First-principles data

Q: What does r2SCAN+rVV10 with HSE06 band edges give for P-3m1 BaMg2P2(0001) on P-3m1 AgScSe2(0001), fit 2?
A: The VBO (BaMg2P2 − AgScSe2) is -0.102 eV and the CBO (BaMg2P2 − AgScSe2) is 0.303 eV.

Q: What does r2SCAN+rVV10 with HSE06 band edges give for hexagonal AuSn (10-10) on top of trigonal BaMg2P2 (10-11) (remark: this method failed a lab check: a barrier's change between two metals on one substrate)?
A: The Schottky barrier Φn is 0.705 eV and the Schottky barrier Φp is 1.05 eV.

Q: What does r2SCAN+rVV10 with HSE06 band edges give for P63/mmc CuAlO2(11-20) on Fm-3m ZrO2(110)?
A: The VBO (CuAlO2 − ZrO2) is 1.63 eV and the CBO (CuAlO2 − ZrO2) is 0.138 eV.

Q: What does r2SCAN+rVV10 give for the cubic TiN (100)/tetragonal BaS3 (001) interface (remark: this method failed a lab check: work of separation)?
A: The W_sep is 0.655 J/m^2.